According to vdW-DF2, HfSeHBr in R3m, rhombohedral has a lowest ω_opt(Γ) (< 0 if imaginary) of 100.8 cm^-1. According to PET-OMat-S (machine-learned potential), Ba2Na2Te2Se in C2/m, monoclinic has a lowest ω_opt(Γ) (< 0 if imaginary) of 43.13 cm^-1. At the SevenNet-l3i5+D3(BJ) (machine-learned potential) level, Cd4HfSiO8 in P2/m, monoclinic shows a lowest ω_opt(Γ) (< 0 if imaginary) of -163.2 cm^-1. At the PET-OMat-S (machine-learned potential) level, U2NiCdSn2 in P-6m2 shows a lowest ω_opt(Γ) (< 0 if imaginary) of 56.08 cm^-1.